{"formula": "zinc blende cadmium selenide", "sg": "F-43m, No. 216", "case": "-1.5% uniaxial strain along [110]", "xc": "HSE06", "wavenumber of the lowest-lying optical phonon at the Brillouin zone centre (negative if imaginary) [1/cm]": 162.6}
{"formula": "Bi4S4I3Cl", "sg": "P3m1", "xc": "rVV10", "bulk modulus K [GPa]": 24}
{"formula": "V6N", "sg": "P-31m", "case": "on the lattice of Mn6N", "xc": "PBEsol", "near-Fermi-level density of states (DOS, window half-width ≈ 0.2 eV) [states/eV per atom]": 1.237}
{"formula": "hexagonal FeCo4Mn", "sg": "P6/mmm, No. 191", "case": "-1.2% uniaxial strain along [0001]", "xc": "r2SCAN", "remark": "doubtful", "theoretical band gap E_g [eV]": 0.00}
{"formula": "orthorhombic PtRhCu2", "sg": "Cmmm, No. 65", "xc": "PET-OMat-S (machine-learned potential)", "modulus of rigidity (Hill average) [GPa]": 62.60, "VRH Young's modulus [GPa]": 168.6, "Poisson's ratio (Hill)": 0.346, "longitudinal wave velocity of the polycrystalline aggregate [km/s]": 4.508, "polycrystalline transverse sound velocity [km/s]": 2.186, "θ_D from the mean sound velocity [K]": 307.4}
{"formula": "trigonal NiCu3Ag2", "sg": "P-3m1, No. 164", "case": "+1% uniaxial strain along [0001]", "xc": "optB88-vdW", "volume [Å³/atom]": 13.9}
{"formula": "InGa3Al4P8", "sg": "R3m", "xc": "MVS", "conduction-band effective mass [m₀]": 0.35}
{"formula": "K2CaCl4", "sg": "C2/m", "case": "+2% biaxial strain in the (010) plane, other dimensions held", "xc": "MACE-MPA-0 (machine-learned potential)", "strain energy per atom [meV per atom]": 2.662, "mean in-plane stress σ_∥ (positive = tensile) [GPa]": 0.616}